Simulation summary

Formula; Space group; System; Method; Remark; Result
monoclinic HfO₂; -; Sr_Hf–Si_Hf complex, q = -1, S = 1/2, approximately C1 symmetry; DFT-HSE06; this charge is never the stable one; "integrated spin density summed over all Hf sites -0.02 electrons; integrated spin density summed over all O sites 1.02 electrons; integrated spin density summed over all Si sites 0.00 electrons; integrated spin density summed over all Sr sites 0.01 electrons"
zircon-type HfSiO₄; -; Ti_Hf–N_O complex, Q = 0, S = 1/2, point group ~Cs; DFT-HSE06; -; "integrated spin density summed over all Hf sites -0.01 electrons; integrated spin density summed over all N sites 0.88 electrons; integrated spin density summed over all O sites 0.14 electrons; integrated spin density summed over all Si sites 0.01 electrons; integrated spin density summed over all Ti sites -0.02 electrons"
HfZrO₄; Pc; Sc_Hf, ferroelectric orthorhombic phase with alternating (001) planes of Hf and Zr, q = 0, S = 1/2, near-C1 symmetry; PBEsol on HSE06 geometries; a lower, rearranged state exists; "integrated spin density summed over all Hf sites -0.01 electrons; integrated spin density summed over all O sites 1.04 electrons; integrated spin density summed over all Sc sites -0.01 electrons; integrated spin density summed over all Zr sites -0.02 electrons"